Calculated properties

Within HSE06 on r²SCAN geometries, interstitial Li at the C core of the 30° Shockley partial in SiC [F-43m] (Burgers vector 1/6⟨112⟩, line along ⟨110⟩, glide plane (111), core structure: glide set, with its core atoms paired along the line, one defect per 12.3 Å of line) (remark: the same calculation in r2SCAN missed its lab check in Si) is found to have a binding energy to the dislocation (positive = attractive) at a Fermi level 0.53 eV above the VBM of 0.46 eV and a binding energy to the dislocation (positive = attractive) at a Fermi level 2.23 eV above the VBM of 1.72 eV. Within r2SCAN, interstitial Au at the 30° Shockley partial in Si [Fd-3m] (Burgers vector 1/6⟨112⟩, line along ⟨110⟩, glide plane (111), core structure: glide set, with its core atoms paired along the line, one defect per 15.4 Å of line) (remark: this method missed its lab check) is found to have a binding energy to the dislocation (positive = attractive) at a Fermi level 0.14 eV above the VBM of 1.47 eV and a binding energy to the dislocation (positive = attractive) at a Fermi level 0.73 eV above the VBM of 1.92 eV. Within r2SCAN, Ge on As's site at the Ga core of the perfect 60° dislocation in GaAs [F$\bar{4}$3m] (Burgers vector 1/2⟨110⟩, line along ⟨110⟩, glide plane (111), core structure: glide set, with a 5/7 ring and a single period, one defect per 16.0 Å of line) (remark: this method missed its lab check in Si; includes the potential of a charged line, which depends on the cell) is found to have a binding energy to the dislocation (positive = attractive) at a Fermi level 0.16 eV above the VBM of 0.48 eV and a binding energy to the dislocation (positive = attractive) at a Fermi level 0.72 eV above the VBM of 0.48 eV. Cu on In's site at the In core of the 30° Shockley partial in InP [F-43m] (Burgers vector 1/6⟨112⟩, line along ⟨110⟩, glide plane (111), core structure: glide set, with its core atoms paired along the line, one defect per 16.7 Å of line) was studied in HSE06 on r²SCAN geometries (remark: the same calculation in r2SCAN missed its lab check in Si), where its binding energy to the dislocation (positive = attractive) at a Fermi level 0.83 eV above the VBM equals 1.61 eV and its binding energy to the dislocation (positive = attractive) at a Fermi level 1.33 eV above the VBM equals 0.61 eV. Within r2SCAN, Zn on Al's site at the Al core of the 90° Shockley partial in AlAs [F$\bar{4}$3m] (Burgers vector 1/6⟨112⟩, line along ⟨110⟩, glide plane (111), core structure: glide set, with the double-period reconstruction, one defect per 16.1 Å of line) (remark: this method missed its lab check in Si; includes the potential of a charged line, which depends on the cell) is found to have a binding energy to the dislocation (positive = attractive) at a Fermi level 0.78 eV above the VBM of 0.94 eV and a binding energy to the dislocation (positive = attractive) at a Fermi level 1.29 eV above the VBM of -0.08 eV. N on O's site at the threading mixed (a+c) dislocation in ZnO [P6$_3$mc] (Burgers vector 1/3⟨11-23⟩, line along [0001], glide plane (1-100), lowest core structure found, one defect per 10.4 Å of line) was studied in r2SCAN (remark: this method missed its lab check in Si; the core shifts or is rebuilt, so it depends on the defects' spacing; may not be converged with the cell's size), where its defect–dislocation binding energy at midgap E$_F$, q = +2 at the core and q = 0 in the bulk, positive for attraction equals 0.05 eV, its dislocation binding energy of the defect with charge +1, positive if attractive equals 0.82 eV, its dislocation binding energy of the defect with charge 0, positive if attractive equals 0.60 eV and its dislocation binding energy of the defect with charge -1, positive if attractive equals 0.31 eV. S on Ge's site at the 90° Shockley partial in Ge [Fd$\bar{3}$m] (Burgers vector 1/6⟨112⟩, line along ⟨110⟩, glide plane (111), core structure: glide set, with the double-period reconstruction, one defect per 16.1 Å of line) was studied in r2SCAN (remark: this method missed its lab check in Si), where its binding energy to the dislocation (positive = attractive) at a Fermi level 0.02 eV above the VBM equals 1.19 eV and its binding energy to the dislocation (positive = attractive) at a Fermi level 0.24 eV above the VBM equals 1.48 eV.